8H-zinc sulfide by r2SCAN -> reciprocal of the direction-averaged inverse hole effective mass 0.440 m_0; vs observed: ZnS (phase not stated): hole mass 0.57 m_e (average weighted mass)
GeSiN2O in Cc, +1.5% biaxial strain in the (100) plane by LDA (remark: doubtful) -> reciprocal of the direction-averaged inverse hole effective mass 4.321 m_0